Calculated properties

1. Br on S's site in free-standing monolayer 2H-WS2: rev-vdW-DF2 (remark: a further charge may be stable) ground-state charge for electron chemical potential at midgap 1 e
2. Mo adatom defect in free-standing monolayer h-BN: rev-vdW-DF2 (remark: a further charge may be stable) ground-state charge for electron chemical potential at midgap 0.00 e
3. interstitial Ga inside the layer in free-standing monolayer GaS: HSE06 ground-state charge for electron chemical potential at midgap 1 e, most positive stable charge state 1 e, minimum stable charge state -1 e
4. Cr on W's site beside an adatom of H in free-standing monolayer 2H-WSe2: rev-vdW-DF2 ground-state charge for electron chemical potential at midgap 0.00 e
5. interstitial Cu inside the layer in free-standing monolayer 2H-MoTe2: dielectric-dependent range-separated hybrid r2SCAN ground-state charge for electron chemical potential at midgap 0.00 e, most positive stable charge state 1 e, minimum stable charge state -1 e
6. Mo on S's site beside a vacancy of S across the layer in free-standing monolayer 2H-MoS2: rev-vdW-DF2 ground-state charge for electron chemical potential at midgap 0.00 e
7. C on Se's site in free-standing monolayer 1T-PtSe2: HSE06 (remark: a charge is only barely stable) ground-state charge for electron chemical potential at midgap 0.00 e, most positive stable charge state 0.00 e, minimum stable charge state -1 e
8. complex of Mo-site vanadium and a neighboring hydrogen adatom in freestanding single-layer 2H-MoSe<sub>2</sub>: r2SCAN+rVV10 ground-state charge for electron chemical potential at midgap 0.00 e
9. Ga vacancy (V_Ga) in an unsupported GaTe monolayer: dielectric-dependent range-separated hybrid r2SCAN (remark: a further charge may be stable) ground-state charge for electron chemical potential at midgap -1 e, most positive stable charge state 1 e, minimum stable charge state -1 e
10. C-doped Janus 2H-WSSe monolayer, C on the S sublattice, free-standing: r2SCAN+rVV10 ground-state charge for electron chemical potential at midgap 0.00 e
11. extra Cl atom on the surface of free-standing puckered monolayer SnSe: r2SCAN+rVV10 ground-state charge for electron chemical potential at midgap -1 e
12. vanadium substitutional V_Zr in free-standing ML 1T-ZrSe<sub>2</sub>: dielectric-dependent range-separated hybrid r2SCAN (remark: a charge is only barely stable) ground-state charge for electron chemical potential at midgap -1 e, most positive stable charge state 2 e, minimum stable charge state -2 e
13. S on Mo's site in free-standing monolayer MoSSe (Janus 2H): HSE06 ground-state charge for electron chemical potential at midgap 0.00 e, most positive stable charge state 1 e, minimum stable charge state -1 e